Calculated properties

When an O vacancy near the interface of amorphous HfO₂ on single-layer MoS₂ (in a-HfO₂, 1.6 Å from interface 2, site bonded to 3 Hf, EF at the monolayer MoS₂ VBM, referenced to molecular O₂) is calculated with r²SCAN+rVV10 (remark: one site in one model; the defect moves or rebonds away from this site; not converged with the cell's size; a lower structure may be missing; not checked against measurements), the formation energy, charge state +2 is -0.28 eV.
When Mo(CO)₆ on clean β-Si₃N₄(0001) (adsorbed without dissociation, 0.67/nm²) is calculated with r²SCAN+rVV10 (remark: the surface is metastable, as it has a lower form; at best metastable, as a reacted form is lower in r2SCAN+rVV10), the shortest bond length between an Mo atom of the adsorbate and an Si atom of the surface is 2.56 Å, the shortest bond length between an O atom of the adsorbate and an Si atom of the surface is 1.69 Å, the shortest bond length between an C atom of the adsorbate and an N atom of the surface is 1.34 Å, the largest C-O bond length change upon adsorption is 0.232 Å and the largest Mo-C bond length change upon adsorption is 0.168 Å.
When adsorbed BOC(CH₃)(CHC(CH₃)(O)) on Ir(100) is calculated with rev-vdW-DF2, the closest B(ads)–Ir(surf) contact is 2.22 Å, the closest C(ads)–Ir(surf) contact is 2.11 Å, the closest O(ads)–Ir(surf) contact is 2.04 Å, the intra-adsorbate B–O bond length is 1.41 Å, the length of the longest O-C bond within the adsorbed species is 1.44 Å and the longest C–C bond in the adsorbed species is 1.52 Å.
We ran PW6B95-D3(BJ)//ωB97X-D3(BJ) on the entrance-channel complex of the gas-phase NbH₃Cl₂ + AlH₃ → NbH₄Cl + AlH₂Cl exchange reaction (spin multiplicity 1) (remark: not checked against measurements) and found that its enthalpy at 298 K with respect to the infinitely separated reactants is -146.1 kJ/mol.
When the reaction MoCl5* + B* → MoCl4* + BCl* on Mo(321) precovered with 16.2 B per nm² (1.11 nm² cell) is calculated with harmonic transition-state theory on RPBE//rev-vdW-DF2 (remark: it may split as it lands; the search may have missed a lower arrangement of the layer; may be too fast, as any rise to the separated fragments isn't counted), the log10(kf/s⁻¹) at 200 °C, per site at unit coverages is 7.3, the log10(kf/s⁻¹) at 300 °C, per site at unit coverages is 8.4 and the log10(kf/s⁻¹) at 400 °C, per site at unit coverages is 9.1.
When interstitial W in amorphous HfO₂ (charge state q = +2, electron chemical potential at midgap, average over the cells' most stable sites) is calculated with r2SCAN (remark: not checked against measurements; a learned potential made the glass), the insertion energy relative to bulk W is 2.54 eV and the solution energy relative to an isolated W atom is -5.39 eV.
When the gas-phase ligand exchange Ta((CH3)3CN)(N(CH3)2)3 + AlH(CH3)2 → TaH((CH3)3CN)(N(CH3)2)2 + Al(N(CH3)2)(CH3)2 is calculated with PW6B95-D3(BJ)//ωB97X-D3(BJ) (remark: not checked against measurements), the molar reaction enthalpy ΔrH at T = 298 K is -2.6 kJ/mol.
When interstitial-type C defect near the boundary of non-crystalline Al₂O₃ on non-crystalline InGaZn₄O₇ (1.8 Å past interface 1 into the amorphous InGaZn₄O₇, for q = +4 bound to 3 O, for q = 0 bound to 1 O + 2 Zn) is calculated with HSE06 (remark: one site in one model; this method missed its lab check), the isotropic C-13 hyperfine coupling of the atom with the most spin at charge state +1 is 12.9 MHz.
We ran r2SCAN on the Sn–Li complex (Sn_Hf–Liᵢ) in m-hafnia (q = -1) (remark: such values missed their lab check) and found that its defect-induced change in the 1s binding energy of one oxygen atom 3.0 Å from the center of the defect (initial-state model, relative to the perfect crystal) is -0.25 eV, its defect-induced change in the 1s binding energy of one oxygen atom 3.1 Å from the center of the defect (initial-state model, relative to the perfect crystal) is -0.02 eV, its defect-induced change in the 1s binding energy of one oxygen atom 3.3 Å from the center of the defect (initial-state model, relative to the perfect crystal) is -0.21 eV, its defect-induced change in the 1s binding energy of one oxygen atom 3.4 Å from the center of the defect (initial-state model, relative to the perfect crystal) is -0.41 eV and its defect-induced change in the 1s binding energy of one oxygen atom 5.7 Å from the center of the defect (initial-state model, relative to the perfect crystal) is -0.37 eV.
We ran HSE06 on r²SCAN geometries on an O atom (bonded to 4 In; 2.66 Å from the defect) at an O vacancy holding two H (charge 0; as two H on metals; the missing O was bonded to 3 In; nearest metals In at 2.1 Å, In at 2.2 Å, In at 2.2 Å, In at 3.0 Å and In at 3.4 Å) in a-InGaZnO (In:Ga:Zn = 4:1:1) (remark: such values missed their lab check; a learned potential made the glass) and found that its ¹⁷O QCC (C_Q) is -1.84 MHz.
We ran PBE0-D3(BJ)//ωB97X-D3(BJ) on the protonolysis reaction SiCl₂(CH₃)₂(g) + HCl(g) → SiCl₃CH₃(g) + CH₄(g) and found that its molar reaction enthalpy ΔrH at T = 298 K is -84.1 kJ/mol.
When a Zn atom (bonded to 4 O and 1 H; to 6 O without the defect; 1.79 Å from the defect) at an O vacancy with one H 3.3 Å away (charge -1; as H on metal; the missing O was bonded to 2 Ga and 1 Zn; the metals nearest to the vacant site are In at 1.5 Å, Ga at 1.8 Å, Zn at 2.1 Å, In at 3.2 Å and Ga at 3.3 Å) in a-InGaZnO (In:Ga:Zn = 1:2:1) is calculated with r2SCAN (remark: not checked against measurements; a learned potential made the glass; metals trap two of the electrons, and in HSE06 such forms are almost never as stable as charge +1; without the cell's charged background, about 0.2 eV higher per unit of positive charge; with the core hole its sign may differ), the initial-state contribution to the Zn 1s binding energy shift from the average over Zn atoms in the defect-free film is 0.08 eV and the ΔEB(Zn 1s, initial state) with respect to the same site in the defect-free cell is 0.07 eV.
We ran PBEsol + Kubo-Greenwood on randomly distributed Si vacancies in Ti₅Si₃ (pentatitanium trisilicide) (space group P6₃/mcm, hexagonal) (defect site fraction 6.2/100 overall, 17% on Si sites, FM initial guess, static ions, mean over x, y and z) (remark: may be somewhat high, as the method gives the perfect crystal a resistivity too; the host has few or slow carriers, so it may be off severalfold; relaxed without spin) and found that its single-spin-channel residual resistivity ρ0 (spin parallel to the initial magnetisation) is 280 μΩ-cm and its spin-resolved residual resistivity for spin opposite to the starting magnetization is 280 μΩ-cm.
We ran ωB97M-V//ωB97X-D3(BJ) on gaseous Pt(CO)3(py) (name: tricarbonyl(pyridine)platinum) (remark: not checked against measurements) and found that its first vertical ionization energy is 8.08 eV, its adiabatic ionization energy (AIE) is 7.00 eV, its adiabatic EA (anion relaxes to weakly associated fragments) is 1.15 eV and its VDE (anion optimizes to a loose complex of fragments) is 1.59 eV.
When a Ga atom (bonded to 4 O; 2.21 Å from the defect) at an O vacancy (charge 0; the missing O was bonded to 3 Ga; nearest metals Ga at 2.2 Å, Ga at 2.3 Å, Ga at 2.3 Å, Zn at 2.8 Å and Ga at 3.1 Å) in amorphous In-Ga-Zn oxide (In:Ga:Zn = 1:4:1) is calculated with r2SCAN (remark: not checked against measurements; a learned potential made the glass; includes a lasting rearrangement of the glass; with the core hole its sign may differ), the initial-state contribution to the Ga 1s binding energy shift from the average over Ga atoms in the defect-free film is 0.35 eV and the ΔEB(Ga 1s, initial state) with respect to the same site in the defect-free cell is -0.02 eV.
We ran RPBE//rev-vdW-DF2 on the reaction HfCpCl3* + SiI3* → HfCpCl2* + SiClI3* on Si-terminated HfSi(210) (axes b < c < a) (remark: an adsorbate has partly split; the barrier may be too low, as DFT didn't follow the whole path) and found that its Ea relative to separately adsorbed reactants is 1.40 eV.